Crystal, Theory, Remark, Point-defect segregation energy from bulk TiN (negative if exothermic) [eV]
diffusion of the interstitial Cu along the Σ3 (111)[1-10] symmetric tilt grain boundary in rock-salt TiN, GGA-PBEsol, not checked against measurements, -0.11